Computed values

## amorphous ternary oxide containing indium and zinc in a mole ratio of 1 to 3, In atom (bonded to 5 O; 3.93 Å from the defect) at an O vacancy (charge +2; the missing O was bonded to 2 In and 2 Zn; nearest metals In at 2.2 Å, Zn at 2.5 Å, Zn at 2.5 Å, In at 2.7 Å and In at 3.2 Å)
r2SCAN meta-GGA results
remark: such values missed their lab check, which had only other elements; a learned potential made the glass
quadrupole coupling C_Q of ¹¹⁵In: -183 MHz
field-gradient asymmetry η: 0.67

## monoclinic hafnia (space group P2_1/c), Cd at the Hf position (CdHf), most stable configuration of each charge state
DD-r²SCAN results
remark: not checked against measurements
transition level above valence band (0/-2): 1.64 eV
pressure coefficient of the transition level's height above the valence band (0/-2): 5 meV/GPa
pressure coefficient of the transition level's depth below the conduction band (0/-2): 3 meV/GPa

## clean Ru(0001), reaction HfCp(NMe2)3 → C11H22HfN3* + H* (by C-H scission; HfCp(NMe2)3 = (cyclopentadienyl)tris(dimethylamido)hafnium) at a full inhibitor layer of 3-hexyne (bound by hexyne → C6H9* + ½ H2; 3.2 per nm²), less one molecule per cell,, A = 1.57 nm² per cell
optB88-vdW//r²SCAN+rVV10 results
remark: not checked against measurements
transition-state energy (relative to the separated reactants): 0.31 eV
activation barrier (from the adsorbed state): 1.24 eV
shift of the transition-state energy by the inhibitor (inhibited less uninhibited surface, each at its best site): 2.48 eV
reaction energy (from the separated reactants to the adsorbed products): -0.08 eV

## α-quartz silica (space group P3_221), complex formed by N at the O position and the Cu interstitial (N_O–Cu_i), charge +1, spin 1/2, about C1 symmetry, nucleus: O with 2 Si at 1.63 to 1.64 Å, 2.64 Å from the atom with the most spin
HSE06 hybrid DFT results
isotropic ¹⁷O hyperfine coupling a: -11.4 MHz
axial ¹⁷O hyperfine coupling b (A∥ = a + 2b): -2.67 MHz
quadrupole coupling eQVzz/h of ¹⁷O: -5.06 MHz
field-gradient asymmetry η: 0.54
net spin on the atom (in its Voronoi cell): 0.013 electrons
net s spin on the atom (in its PAW sphere): 0.001 electrons

## dissociation step *CCHCCHCO → *CHCCHC + *CO on the (0001) facet of Co
harmonic transition-state theory on r²SCAN+rVV10//rev-vdW-DF2 results
remark: the same calculation in rev-vdW-DF2 missed its lab check on barriers
log10 of the backward rate constant in s⁻¹ (300 °C, per site at unit coverages): 1.1

## an isolated pair of neutral Mn and Te atoms, lowest electronic state found, relative to the separate atoms
scalar-relativistic ωB97M-V results
remark: not checked against measurements
interaction energy (2.2 Å apart): -1.349 eV

## gaseous SnMe2I⁻, singlet, anion of: iododimethyltin
ωB97X-D3(BJ) results
Hirshfeld charge on the Sn atom: 0.00 e
Hirshfeld charge on each methyl ligand: -0.29 e
Hirshfeld charge on the I atom: -0.43 e

## amorphous InGaZnO4 of low density (5.24 g/cm³), O atom (bonded to 1 In, 1 Ga and 1 Zn; 3.90 Å from the defect) at an O vacancy holding one H (charge +1; as H on metal; the missing O was bonded to 2 In and 2 Zn; nearest metals Zn at 1.7 Å, In at 2.3 Å, Zn at 2.4 Å, In at 2.8 Å and Zn at 4.3 Å)
r2SCAN meta-GGA results
remark: not checked against measurements; a learned potential made the glass; includes a lasting rearrangement of the glass; without the cell's charged background, about 0.2 eV higher per unit of positive charge; with the core hole its sign may differ
initial-state O 1s binding-energy shift (relative to its element's mean in the defect-free film): -0.39 eV
initial-state O 1s binding-energy shift (relative to the same atom without the defect): -1.02 eV

## HexSH adsorbed on W(110), with half a layer of O in threefold hollows (2×1), adsorbed without dissociation, 0.88/nm²
r²SCAN+rVV10 results
remark: at best metastable, as a reacted form is lower in r2SCAN+rVV10
shortest bond from adsorbate S to surface W: 2.42 Å
largest change in S-C bond length on adsorption: 0.018 Å
largest change in S-H bond length on adsorption: 0.013 Å

## dissociation of VOF3 into VOF2 and F in the gas phase
B2GP-PLYP-D3(BJ)//ωB97X-D3(BJ) results
remark: not checked against measurements
bond dissociation energy at 0 K: 5.24 eV

## bismuth at the coincidence-lattice interface of copper (111) with the (0001) face of β-phase Si3N4, solute occupying the most open Cu site, one per 0.50 nm², surface cells matched 9:1, rotated by 0°, Si3N4 strained -0.3% and -0.3%
r2SCAN meta-GGA results
remark: not checked against measurements; an idealized interface, with no sites tried inside the Si3N4
segregation energy from a substitutional site in bulk Cu (negative if bound): -0.95 eV

## isolated system of one neutral manganese atom and one neutral osmium atom, lowest state found, E(AB) − E(A) − E(B)
scalar-relativistic LDA results
remark: not checked against measurements; lacks spin-orbit coupling, which matters here
interaction energy (1 Å apart): 126.8 eV
interaction energy (1.1 Å apart): 72.39 eV
interaction energy (1.2 Å apart): 39.70 eV
interaction energy (1.3 Å apart): 20.23 eV
interaction energy (1.4 Å apart): 8.841 eV
interaction energy (1.5 Å apart): 2.350 eV

## LuNi2Ge2 (space group I4/mmm), (110) top surface, current in that plane and perpendicular to [1-11], single crystal with fully diffuse surfaces
r²SCAN + a Boltzmann size-effect model results
remark: not checked against measurements; its bulk resistivity comes from a calculation that missed its lab check
square-wire resistivity at 295 K (5 nm wide): 51.4 μΩ cm
square-wire resistivity at 295 K (10 nm wide): 38.9 μΩ cm
square-wire resistivity at 295 K (20 nm wide): 32.5 μΩ cm

## reaction CH* → C* + H* on N-terminated ε-TaN(10-11)
rev-vdW-DF2 results
remark: this method missed its lab check
activation barrier from the adsorbed reactant: 1.90 eV

## one Na atom on free-standing pristine monolayer h-BN, at 2% biaxial tension
r²SCAN+rVV10 results
remark: not checked against measurements
barrier to pass through the sheet from where it lands: 9.12 eV

## rhodium silicide (RhSi) (space group P2_13), isolated [110] nanowire with a diameter of 0.44 nm, made, periodic Rh4Si4 cell of 8 atoms, current parallel to the wire, at 300 K
r2SCAN meta-GGA results
remark: not checked against measurements; partly reconstructed from the ideal cut
ballistic conductance: 1.24 G₀
ballistic conductance per cross-sectional area: 0.618 ×10¹⁵ S/m²
ratio to the bulk's ballistic conductance per area: 6.30
ratio to the bulk's conductivity (at the same constant relaxation time): 9.10